Compound	Symmetry	Case	Functional	Remark	Result
monoclinic hafnium oxide	P21/c	Nb_Hf-Ba_Hf pair, charge 0, spin 1/2, about C1 symmetry, nucleus: O with 3 Hf at 2.05 to 2.12 Å, 2.66 Å from the atom with the most spin	r²SCAN on HSE06 geometries	this charge is never the stable one; in a test radical the isotropic part was over 25% off the all-electron value	isotropic ¹⁷O hyperfine coupling a -7.69 MHz; axial ¹⁷O hyperfine coupling b (A∥ = a + 2b) -4.86 MHz
theta-Al2O3	C2/m	F on O's site next to F on O's site, charge +1, spin 1/2, on the O site with 3 Al at a mean 1.83 Å and the O site with 3 Al at a mean 1.79 Å, about C1 symmetry, nucleus: O with 4 Al at 1.79 to 2.00 Å, 3.27 Å from the atom with the most spin	DD-PBE0 on HSE06 geometries	this charge is never the stable one	isotropic ¹⁷O hyperfine coupling a -47.5 MHz; axial ¹⁷O hyperfine coupling b (A∥ = a + 2b) -5.39 MHz; quadrupole coupling eQVzz/h of ¹⁷O -1.03 MHz; net spin on the atom (in its Voronoi cell) 0.042 electrons
magnesium oxide (MgO)	-	H_i-Ga_Mg pair, charge -1, spin 1/2, about C3v symmetry, nucleus: O with 6 Mg at 2.03 to 2.19 Å and 1 H at 2.09 Å, 3.7 Å from the atom with the most spin	HSE06	this charge is never the stable one	isotropic ¹⁷O hyperfine coupling a -22.3 MHz; axial ¹⁷O hyperfine coupling b (A∥ = a + 2b) -3.86 MHz; quadrupole coupling eQVzz/h of ¹⁷O 1.02 MHz; field-gradient asymmetry η 0.00; net spin on the atom (in its Voronoi cell) 0.023 electrons; net s spin on the atom (in its PAW sphere) 0.003 electrons
ordered Hf0.5Zr0.5O2	Pc	W_Hf-Mg_Hf pair, polar orthorhombic phase, Hf and Zr in alternate (001) planes, charge -1, spin 1/2, about C1 symmetry, nucleus: O with 1 W at 2.06 Å, 2 Zr at 2.17 to 2.30 Å and 1 Hf at 2.29 Å, 2.06 Å from the atom with the most spin	PBEsol on HSE06 geometries	-	isotropic ¹⁷O hyperfine coupling a 1.27 MHz; axial ¹⁷O hyperfine coupling b (A∥ = a + 2b) -4.63 MHz; quadrupole coupling eQVzz/h of ¹⁷O -1.89 MHz; net spin on the atom (in its Voronoi cell) 0.042 electrons
HfSiO4	I41/amd	Al on Si's site next to P on Si's site, charge -1, spin 1/2, about C1 symmetry, nucleus: O with 1 P at 1.68 Å and 2 Hf at 2.12 to 2.20 Å, 1.68 Å from the atom with the most spin	DD-PBE0 on HSE06 geometries	this charge is never the stable one	isotropic ¹⁷O hyperfine coupling a -145 MHz; axial ¹⁷O hyperfine coupling b (A∥ = a + 2b) -27.7 MHz; quadrupole coupling eQVzz/h of ¹⁷O -4.30 MHz; net spin on the atom (in its Voronoi cell) 0.172 electrons
anatase TiO2	I41/amd	Cr on Ti's site, charge +1, spin 1/2, about Cs symmetry, nucleus: O with 2 Ti at 1.93 to 1.96 Å and 1 Cr at 1.98 Å, 1.98 Å from the atom with the most spin	HSE06	-	isotropic ¹⁷O hyperfine coupling a 2.42 MHz; axial ¹⁷O hyperfine coupling b (A∥ = a + 2b) 2.21 MHz; quadrupole coupling eQVzz/h of ¹⁷O -3.13 MHz; field-gradient asymmetry η 0.28; net spin on the atom (in its Voronoi cell) -0.013 electrons; net s spin on the atom (in its PAW sphere) -0.001 electrons
monoclinic ZrO2	P21/c	La on Zr's site next to Y on Zr's site, charge -1, spin 1/2, about C1 symmetry, nucleus: O with 1 O at 2.14 Å, 3 Zr at 2.21 to 2.25 Å and 1 Y at 2.48 Å, 2.14 Å from the atom with the most spin	DD-PBE0 on HSE06 geometries	this charge is never the stable one	isotropic ¹⁷O hyperfine coupling a -64.1 MHz; axial ¹⁷O hyperfine coupling b (A∥ = a + 2b) -64.6 MHz; quadrupole coupling eQVzz/h of ¹⁷O -6.15 MHz; net spin on the atom (in its Voronoi cell) 0.398 electrons
β-Ga2O3	C2/m	Al on Ga's site next to Li on Ga's site, charge +1, spin 3/2, on the Ga site with 4 O at a mean 1.84 Å and the Ga site with 6 O at a mean 2.00 Å, about C1 symmetry, nucleus: O with 2 Ga at 1.89 to 2.01 Å and 1 Li at 1.93 Å, 3.05 Å from the atom with the most spin	r²SCAN on HSE06 geometries	the ground state is unsure; in a test radical the isotropic part was over 25% off the all-electron value	isotropic ¹⁷O hyperfine coupling a -34.2 MHz; axial ¹⁷O hyperfine coupling b (A∥ = a + 2b) -38.4 MHz